Calculated properties

formula	symmetry	system	method	remark	result
Al3Sb2As	Cmcm, #63	-2.4% uniaxial deformation along [001]	PBEsol	-	cell volume per atom 21.3 Å³ per atom
Zr3NbTi2Ge4	Amm2, #38	+1.6% equibiaxial strain in (100), other strain components zero	PBEsol	-	optical reflectance for 589 nm light 50.44 %; refractive index n (λ = 589 nm) 3.442; k at 589 nm 2.837; refractive index n (λ = 193 nm) 1.702; k at 193 nm 2.840
VMoPt14	Imm2	-	r²SCAN+rVV10	doubtful: it includes the strain energy of another functional's geometry	enthalpy of formation -0.14 eV/atom
C2H7N3Se2	P-1, #2	-	rVV10	doubtful	orientationally averaged effective hole mass (harmonic average) 3.053 m_e
SnGe4S3Te2	R3m, #160	biaxially strained by +1.6% in the (0001) plane	LDA	-	cell volume per atom 23.1 Å³ per atom
Cd3Mg2Te5	R3m, #160	-	LDA	-	electron effective mass m* 0.08 m_e
Co2PtNi	P4/mmm, #123	biaxially strained by -0.8% in the (001) plane	PBEsol+SOC	-	near-Fermi-level density of states (DOS, window half-width ≈ 0.2 eV) 1.038 states/eV per atom; maximum local spin moment 1.733 Bohr magnetons; magnitude of the largest atomic orbital magnetic moment 0.090 Bohr magnetons
Rh8Fe	I4/mmm, #139	pressure: 4 GPa	BEEF-vdW	-	magnetic moment per atom 0.20 Bohr magnetons per atom
HfV3Cd2C2	P3m1, #156	-	LDA	-	calculated energy gap 0.00 eV
In2Ge2O5	P-3m1	-	evGW@r²SCAN	-	calculated energy gap 0.86 eV
RbAg3I6	Cmmm, #65	pressure: 6 GPa	r2SCAN	-	ΔV/V0 -18.13 %
Mg2Pb3GeSn2S8	C2/m, #12	-	r2SCAN	doubtful: the gap is so narrow that the bands may be inverted	orientationally averaged effective hole mass (harmonic average) 0.114 m_e
Sc2GaF9	P-3m1, #164	-	LDA	doubtful	orientationally averaged effective hole mass (harmonic average) 3.013 m_e
Y2S2Te	I4/mmm, #139	-	HSE06	-	calculated direct band gap 1.747 eV
TiCoPtAl	F-43m, #216	-	PBEsol	-	cell volume per atom 13.6 Å³ per atom
NbPt3S8	P-3m1, #164	biaxially strained by +3.6% in the (0001) plane	v2-sregTM	-	near-Fermi-level density of states (DOS, window half-width ≈ 0.4 eV) 0.252 states/eV per atom
BaSrNiSbO6	F-43m, #216	biaxially strained by +2% in the (001) plane	PET-MAD-S 1.6 (machine-learned potential)	-	E(ε) − E(0) 7.082 meV per atom; average in-plane normal stress (+ tensile, − compressive) 4.505 GPa
BaBi2Ga2O7	R32	-	optB88-vdW	doubtful: it includes the strain energy of another functional's geometry	enthalpy of formation -1.83 eV/atom
V3Co2Pt	P4/mmm, #123	-	MACE-MPA-0 (machine-learned potential)	-	enthalpy of formation -0.27 eV/atom
HfPdFeGa	F-43m, #216	-	PBEsol	not the ground state	enthalpy of formation -0.47 eV/atom
V3GeSi5	I4mm, #107	-	PBEsol	-	cell volume per atom 12.8 Å³ per atom
Sr4Cu6AlGa	Fmm2, #42	-	r2SCAN	-	volumetric mass density 4.950 g/cm3; mean nearest-neighbor separation 2.722 Å; cell parameter a 8.654 Å; b 8.706 Å; cell parameter along the c axis 14.76 Å; average distance from the Cu site to its 3 nearest neighbors 2.478 Å
FeCo2Al4	I4/mmm, #139	-	MACE-MPA-0 (machine-learned potential)	-	elastic modulus C44 101.2 GPa; Poisson's ratio (Voigt–Reuss–Hill average) 0.245; vL (polycrystal) 7.283 km s⁻¹; S-wave velocity of the polycrystalline material 4.233 km s⁻¹; Debye temperature derived from elastic moduli 594.5 K
GaBi	I4/m, #87	pressure: 1 GPa	PBEsol	doubtful	near-Fermi-level density of states (DOS, window half-width ≈ 0.2 eV) 0.470 states/eV per atom
TaCu2Al5	I4/mmm, #139	-	r2SCAN	-	volumetric mass density 6.396 g/cm3; mean nearest-neighbor separation 2.598 Å; cell parameter a 3.885 Å; cell parameter along the c axis 15.24 Å; average distance from the Cu site to its 12 nearest neighbors 2.644 Å
URhGa5	P4/mmm, #123	-	PET-OMat-S (machine-learned potential)	-	cell volume per atom 18.2 Å³ per atom
Li6UO6	R-3m, #166	+3% uniaxial deformation along [1-100], cell otherwise fixed	MACE-MPA-0 (machine-learned potential)	-	E(ε) − E(0) 5.285 meV per atom; uniaxial stress (+ tensile, − compressive) 4.643 GPa
Ba2Si3O8	P21, #4	biaxially strained by +0.75% in the (001) plane	HSEsol+SOC	doubtful	orientationally averaged effective hole mass (harmonic average) 4.902 m_e
RbHfBr3	P63/mmc, #194	-	SevenNet-0 (machine-learned potential)	-	cell volume per atom 32.6 Å³ per atom
Al4SnSiTe2	I-4, #82	cell parameters taken from Al4SnSiSe2	PBEsol	-	electron effective mass m* 0.29 m_e
PdTeI2	P21/m	+2.25% shear strain between [100] and [010]	r²SCAN+D3(BJ)	doubtful: this method may have relaxed the cell to another structure than the given one	calculated energy gap 0.00 eV
ScHfN	P-6m2	-	SCAN	-	near-Fermi-level density of states (DOS, window half-width ≈ 0.2 eV) 0.361 states/eV per atom